Formula; Space group; System; Theory; Remark; Result
4H-carborundum; P6_3mc, #186; Pd on the Si site, in its lowest form at each charge; DFT-r2SCAN; not checked against measurements; "relaxation volume at charge -1, Fermi level at the top of the valence band 7.5 Å^3; relaxation volume in charge state -1 with the Fermi level at the conduction band minimum 7.1 Å^3; linear strain dependence of the formation energy under in-plane biaxial tension on (001), defect charge -1, Fermi level pinned at the valence band edge -154 meV/%; dE_f/dε (uniaxial stress ∥ [100], tensile ε > 0, q = -1, E_F = E_VBM) -62 meV/%"
argutite (germanium oxide); -; F on the O site paired with a Ge vacancy, in its lowest form at each charge; DFT-r2SCAN; not checked against measurements; "relaxation volume at charge -3, Fermi level at the top of the valence band 7.8 Å^3; relaxation volume in charge state -3 with the Fermi level at the conduction band minimum -16.9 Å^3; linear strain dependence of the formation energy under in-plane biaxial tension on (001), defect charge -3, Fermi level pinned at the valence band edge -228 meV/%; dE_f/dε (uniaxial stress ∥ [100], tensile ε > 0, q = -3, E_F = E_VBM) -60 meV/%"
Sn(NMe2)4 adsorbed on Ru(0001), with a full layer of H in fcc hollows; -; coverage 0.99 per nm², intact; rev-vdW-DF2; "not checked against measurements; at best metastable, as a reacted form is lower in r2SCAN+rVV10"; E_slab+ads − E_slab − E_ads,free -0.87 eV
interstitial H in amorphous In-Zn oxide (In:Zn = 1:2); -; 156-atom sample no. 2; r2SCAN + transition-state theory; "a learned potential made the glass; not checked against measurements"; "proton diffusivity relative to that of the deuteron at 100 °C 2.7; proton diffusivity relative to that of the deuteron at 200 °C 2.1; proton diffusivity relative to that of the deuteron at 300 °C 1.9; proton diffusivity relative to that of the deuteron at 400 °C 1.7"
reaction (Cp)* → cyclo[CCHCHCHCH]* + H* on Rh(111) precovered with 3.0 I per nm²; -; 1.01 nm² cell; harmonic transition-state theory on optB88-vdW//rev-vdW-DF2; the same calculation in rev-vdW-DF2 missed its lab check on clean surfaces' barriers; "log10(k_1/s⁻¹), forward step, T = 200 °C 1.3; log10(k_1/s⁻¹), forward step, T = 300 °C 3.4; log10(k_1/s⁻¹), forward step, T = 400 °C 4.9; log10 of the reverse rate coefficient in s⁻¹ per surface site at 300 °C, for unit coverages of the reacting species 8.9"
reaction IrO(MeCp)* → IrO* + (MeCp)* on Ir(111); -; -; optB88-vdW//rev-vdW-DF2; "the same calculation in rev-vdW-DF2 missed its lab check; the path may rise further; only an estimate, as no saddle converged"; activation energy (E_a) relative to the adsorbed reactant state 0.94 eV
amorphous SiN:H containing 20 at.% hydrogen (modeled as Si44N62H26); -; reaction Si-H + H2 → Si-H + H2 of one molecule with one Si-H bond, at one 1.45 Å bond picked as typical, with the attacked Si bonded to 1 H and 3 N, and the leaving H to 1 Si; r2SCAN+rVV10; "not checked against measurements; the glass is a bond-switching model"; energy of the pre-reaction complex relative to the gas-phase molecule and the bare glass 0.51 eV
dissociative electron attachment to gas-phase MnH yielding H⁻ and Mn; -; -; PBE0-D3(BJ)//ωB97X-D3(BJ); "not checked against measurements; a ground state's spin is unsure"; 0 K thermochemical threshold energy 1.17 eV
elementary step *WF6 + *BH2 → *WF5 + *BH2F on the W(110) surface; -; -; harmonic transition-state theory on rev-vdW-DF2; "this method missed its lab check on barriers; an adsorbed state has a lower form, perhaps behind a barrier; the path may rise further; only an estimate, as no saddle converged; further bonds break past the saddle"; "log10(k_f/s⁻¹) at 200 °C, per site at unit coverages 7.8; log10(k_f/s⁻¹) at 300 °C, per site at unit coverages 8.4; log10(k_f/s⁻¹) at 400 °C, per site at unit coverages 8.9"
HfO2/SiO2 dielectric stack on the (001) surface of Si0.75Ge0.25 constrained in plane to the Si lattice constant; -; "added Sb atom (bonded to 1 O at 1.96 Å and 2 Ge at 2.63 Å; at the Si0.75Ge0.25/SiO2 interface at the channel's lower face) at a Si dangling bond (backed by two Ge and one O) with Sb in place of the Si (charge 0; at the Si0.75Ge0.25/SiO2 interface at the channel's lower face) in a stack"; DFT-HSE06; "one small model of the interface; the alloy is an ordered stand-in"; IAO-derived net atomic charge q(Sb) in the ground state 0.64 e
net ALD reaction NbCl5(g) + 13/12 Si3H8(g) → NbSi2(s) + 13/3 H2(g) + 5/4 SiCl4(g); -; -; optB88-vdW//rev-vdW-DF2; this method missed its lab check, putting depositions too far uphill; "ZPE-uncorrected reaction energy (electronic energies only) -2.03 eV; reaction free energy at 200 °C with each gas at 1 bar -3.65 eV; reaction free energy at 300 °C with each gas at 1 bar -3.95 eV; reaction free energy at 400 °C with each gas at 1 bar -4.25 eV"
aluminium nitride; -; C on the N site, net spin 0 μB at charge +3 and 1 μB at charge +2; DD-r2SCAN; "one charge is never the lowest (negative U); a lower electronic state was found; the spin is unsure"; "charge-state transition level (3+/2+) referenced to the VBM 0.85 eV; charge-state transition level (3+/2+) under the CBM 5.80 eV"